{"compound": "FeSeO4 (iron(II) selenate)", "space_group": "Cmcm, orthorhombic", "method": "HSE06", "total magnetic moment per atom [μ_B/atom]": 0.00}
{"compound": "UO2(OH)2", "space_group": "Pbca", "observed": "density = 6.71 g/cm³ (α, X-ray density, X-ray powder diffraction)", "method": "r²SCAN+rVV10", "ρ [g/cm3]": 5.91, "ΔE vs. competing phases [meV/atom]": 13, "cohesive energy Ec [eV per atom]": 5.46}
{"compound": "Ho2O2Se(001) slab", "space_group": "I4/mmm, tetragonal", "method": "r2SCAN", "surface formation energy [J/m^2]": 0.96}
{"compound": "Sc3CdN", "space_group": "Pm-3m", "method": "r2SCAN", "shear modulus [GPa]": 88, "Young modulus [GPa]": 209}
{"compound": "strontium zirconium oxide (Sr3Zr2O7)", "space_group": "I4/mmm, tetragonal", "method": "HSE06", "calculated smallest valence-to-conduction band separation at the same k-point [eV]": 5.03}
{"compound": "Sc2FeRu2Rh3B2", "space_group": "Pbam", "observed": "Sc2FeRu2Rh3B2 (phase not stated): saturation moment per atom = 0.3 μB (4 K, at 2 T)", "method": "r2SCAN", "total magnetic moment per atom [μ_B/atom]": 0.00}
{"compound": "Os2Ge3", "space_group": "P-4c2", "system": "(112) surface", "method": "r2SCAN", "surface formation energy [J/m^2]": 1.91}
{"compound": "potassium lead fluoride (K2PbF4)", "space_group": "P2_1/c, monoclinic", "method": "HSE06", "calculated smallest valence-to-conduction band separation at the same k-point [eV]": 5.61}